Within DD-PBE0 on HSE06 geometries, Ga-site Ag (Ag_Ga) in wurtzite GaN (P6₃mc) (charge -1, spin 1/2, about C3v symmetry, nucleus: N with 4 Ga at 1.96 Å, 5.35 Å from the atom with the most spin) is found to have an isotropic ¹⁴N hyperfine coupling a of 5.17 MHz, an axial ¹⁴N hyperfine coupling b (A∥ = a + 2b) of 0.44 MHz, a quadrupole coupling eQVzz/h of ¹⁴N of 0.10 MHz and a net spin on the atom (in its Voronoi cell) of 0.010 electrons. Within r2SCAN on HSE06 geometries, a Ga–Y defect pair (Ga_Al–Y_Al) in wurtzite AlN (charge +1, spin 1/2, about C1 symmetry, nucleus: N with 2 Al at 1.91 to 1.95 Å, 1 Ga at 1.97 Å and 1 Y at 2.20 Å, with the most spin) (remark: in a test radical the isotropic part was over 25% off the all-electron value) is found to have an isotropic ¹⁴N hyperfine coupling a of 41.0 MHz and an axial ¹⁴N hyperfine coupling b (A∥ = a + 2b) of 29.5 MHz. A C–vacancy defect pair (C_N–V_B) in zinc-blende BN (charge 0, spin 1, about C3v symmetry, nucleus: N with 4 B at 1.56 to 1.58 Å, 2.46 Å from the atom with the most spin, mean of 6 alike) was studied in r2SCAN on HSE06 geometries (remark: in a test radical the isotropic part was over 25% off the all-electron value), where its isotropic ¹⁴N hyperfine coupling a equals 3.59 MHz and its axial ¹⁴N hyperfine coupling b (A∥ = a + 2b) equals 1.32 MHz. Within r2SCAN on HSE06 geometries, a Mg–P defect pair (Mg_Si–P_Si) in β-Si₃N₄ (P6₃/m) (charge 0, spin 1/2, about C1 symmetry, nucleus: N with 2 Si at 1.74 Å and 1 Mg at 2.00 Å, with the most spin) (remark: in a test radical the isotropic part was over 25% off the all-electron value) is found to have an isotropic ¹⁴N hyperfine coupling a of 43.0 MHz and an axial ¹⁴N hyperfine coupling b (A∥ = a + 2b) of 33.9 MHz.